With r2SCAN (VASP, on a learned potential's structure, cutoff ev: 600, mesh: 3), we obtain for the Si jump along the B–Si(II)–O linkage at the Si(110)–SiO2 interface (B on the Si(0) site, model D, entry no. 25, Si–Si distance of 2.35 Å, Si–O–Si angle of 134°) a final-state energy relative to the initial state of the hop of 1.45 eV.

Calculations on Ga for Si in plane 2 (site 1, with 4 Si as neighbours) at a contact of amorphous Ti0.50Si0.50 on Si, sample 14 with HSE06+SOC yield an energy change on segregation from the bulk of -1.04 eV and a change in n-type Schottky barrier height of 0.182 eV.

Calculations on substitutional B on Si site 1 (4 Si neighbors) in the film of the amorphous Ti0.33Si0.67/Si contact (sample 3) with HSE06+SOC yield an energy change on segregation from the bulk of -0.45 eV and a change in n-type Schottky barrier height of 0.330 eV.

Calculations on O/Ni(1 ML)/Co(0001) (ε = +1.5%) with the mean of r2SCAN and BEEF-vdW yield an O adatom adsorption energy (1/4 ML) of -2.20 eV, a Δφ(θ = 1/4 ML) of 1 eV and an energy to exchange the top two layers with adsorbed oxygen of -0.11 eV per atom.

With HSE06, we obtain for P hopping along Si³⁺-O-Si⁴⁺ at a Si(110)/SiO2 interface, model C (across 5: Si-O-Si 132°) a formation energy referenced to the atom in crystalline Si of 2.40 eV, a final-state energy relative to the initial state of the hop of 0.220 eV and an activation barrier E_a for the diffusion jump of 1.73 eV.

Calculations on the Rh Σ11(113) grain boundary with H at interstitial site 1 with r2SCAN (VASP, on a learned potential's structure, cutoff ev: 450, mesh ang: 32, semicore: True) yield an energy of segregation per defect of -0.18 eV and a grain boundary formation energy of 0.24 J/m2.

With r2SCAN, we obtain for a-Ti0.50Si0.50/Si (contact sample 26, dopant: C_Si, plane 4, site 2, NN: 4 Si) a volume expansion caused by the dopant of -15.7 Å3, an energy change remaining after removal of the dopant of 0.0019 eV and a size of the volume change retained after the dopant is taken out of 0.034 Å3.

With r2SCAN, we obtain for the Cu Σ11(113) grain boundary with O at interstitial site 2 an excess volume of 0.597 Å and a RA product of 1.455 fΩ m².